Simulation summary

Ta diffusion in bulk fcc Rh by r2SCAN meta-GGA (remark: this method missed its lab check) => migration energy of the Ta–vacancy pair on Rh sites 2.01 eV